Computed values

r2SCAN meta-GGA run on V5Si3B in P63/mcm finished: 3d orbital population per V atom (occupied states) = 4.1, occupied V 3d band centre relative to E_F = -2.37 eV, 3p orbital population per Si atom (occupied states) = 3.0, occupied Si 3p band centre relative to E_F = -4.00 eV, 2p orbital population per B atom (occupied states) = 2.5, occupied B 2p band centre relative to E_F = -3.99 eV
r2SCAN meta-GGA run on Pd2TaAl in P4/mmm finished: 4d orbital population per Pd atom (occupied states) = 9.2, occupied Pd 4d band centre relative to E_F = -4.24 eV, 5d orbital population per Ta atom (occupied states) = 3.9, occupied Ta 5d band centre relative to E_F = -2.38 eV, 3p orbital population per Al atom (occupied states) = 2.2, occupied Al 3p band centre relative to E_F = -4.51 eV
r2SCAN+U run on Ni3Cr(PO4)4 in Pm finished: 2p orbital population per O atom (occupied states) = 5.0, occupied O 2p band centre relative to E_F = -3.47 eV
r2SCAN meta-GGA run on GdYbCd2 in Fm-3m finished: 5d orbital population per Gd atom (occupied states) = 2.5, occupied Gd 5d band centre relative to E_F = -1.63 eV, 4f orbital population per Gd atom (occupied states) = 7.0, occupied Gd 4f band centre relative to E_F = -5.95 eV, 5d orbital population per Yb atom (occupied states) = 2.2, occupied Yb 5d band centre relative to E_F = -2.18 eV
r2SCAN meta-GGA run on Sr2PdCmO6 in P21/c finished: 4d orbital population per Pd atom (occupied states) = 7.8, occupied Pd 4d band centre relative to E_F = -3.86 eV, Cm 6d orbital occupancy per atom = 1.5, mean energy of the occupied curium 6d states measured from E_F = -3.34 eV, Cm 5f orbital occupancy per atom = 6.9, mean energy of the occupied curium 5f states measured from E_F = -1.89 eV
r2SCAN+U run on Cu2CrF6 in Pnnm finished: 3d orbital population per Cu atom (occupied states) = 9.5, occupied Cu 3d band centre relative to E_F = -2.88 eV, 3d orbital population per Cr atom (occupied states) = 3.9, occupied Cr 3d band centre relative to E_F = -4.13 eV, 2p orbital population per F atom (occupied states) = 5.7, occupied F 2p band centre relative to E_F = -6.06 eV
r2SCAN meta-GGA run on YCuS2 in P-421m finished: 4d orbital population per Y atom (occupied states) = 1.8, 3d orbital population per Cu atom (occupied states) = 9.8, centroid of the occupied Cu 3d PDOS (E_VBM = 0) = -1.60 eV, 3p orbital population per S atom (occupied states) = 4.8, centroid of the occupied S 3p PDOS (E_VBM = 0) = -3.35 eV
r2SCAN meta-GGA run on Zr4BiAsP2 in P-6m2 finished: 4s orbital population per As atom (occupied states) = 1.6, occupied As 4s band centre relative to E_F = -11.15 eV, 4p orbital population per As atom (occupied states) = 3.8, occupied As 4p band centre relative to E_F = -3.15 eV, 3p orbital population per P atom (occupied states) = 3.7, occupied P 3p band centre relative to E_F = -4.13 eV
r2SCAN meta-GGA run on BaSi2TeO8 in C2/m finished: 5p orbital population per Ba atom (occupied states) = 5.9, centroid of the occupied Ba 5p PDOS (E_VBM = 0) = -10.04 eV, 3p orbital population per Si atom (occupied states) = 0.9, centroid of the occupied Si 3p PDOS (E_VBM = 0) = -4.41 eV, 5s orbital population per Te atom (occupied states) = 0.7, centroid of the occupied Te 5s PDOS (E_VBM = 0) = -11.28 eV
r2SCAN meta-GGA run on Y2HfPt4Ga3 in P-4m2 finished: 4d orbital population per Y atom (occupied states) = 1.9, occupied Y 4d band centre relative to E_F = -2.73 eV, 5d orbital population per Hf atom (occupied states) = 3.0, occupied Hf 5d band centre relative to E_F = -2.97 eV, 5d orbital population per Pt atom (occupied states) = 8.9, occupied Pt 5d band centre relative to E_F = -4.00 eV
r2SCAN meta-GGA run on CoRhAl2 in P4/mmm finished: 3d orbital population per Co atom (occupied states) = 8.1, occupied Co 3d band centre relative to E_F = -1.94 eV, 4d orbital population per Rh atom (occupied states) = 8.5, occupied Rh 4d band centre relative to E_F = -3.32 eV, 3p orbital population per Al atom (occupied states) = 2.2, occupied Al 3p band centre relative to E_F = -4.44 eV
r2SCAN meta-GGA run on MgGa in Cmcm finished: 4s orbital population per Ga atom (occupied states) = 1.4, occupied Ga 4s band centre relative to E_F = -6.40 eV, 4p orbital population per Ga atom (occupied states) = 3.0, occupied Ga 4p band centre relative to E_F = -2.73 eV